Zr6Rh5Pt (Immm) by r2SCAN => plasma frequency 4.50 eV, rms Fermi velocity 4.26 ×10⁵ m/s, resistivity times mean free path 11.0 ×10⁻¹⁶ Ω m², lowest plasma frequency 3.88 eV, highest plasma frequency 5.52 eV, resistivity times mean free path along best axis 7.36 ×10⁻¹⁶ Ω m²
Tl2ScPuSe4 (P2/m) by r²SCAN+rVV10 => formation energy -1.4 eV/atom
K3VO2S2 (P2_1/c) by HSE06 => theoretical band gap 3.4 eV
LuYO3 (P6_3/mmc) by r2SCAN => gap slope with pressure 11.7 meV/GPa, theoretical gap slope with log volume -1.76 eV, theoretical least direct gap slope with log volume -1.76 eV, hydrostatic bulk modulus 150 GPa
Rb3LiPa2Te6 (C2/m) by r²SCAN+rVV10 => nearest neighbours (Pa–Te) 3.10 Å, nearest neighbours (Li–Te) 3.16 Å, nearest neighbours (Rb–Te) 3.60 Å
Sc2PtGe (P21/m) by r2SCAN => mean interband ε2 from 800 to 2500 nm 32
Tl3U3VSe8 (R-3m) by r²SCAN+rVV10 => volume 30 Å³/atom
TiGeO4 (I-4m2) by r2SCAN => electron density of states mass 3.3 m_e, effective density of conduction states at 300 K 1.5e+20 per cm³, distance to the next conduction band 1.54 eV, hole mass 3.0 m_e, hole density of states mass 3.8 m_e, effective density of valence states at 300 K 1.8e+20 per cm³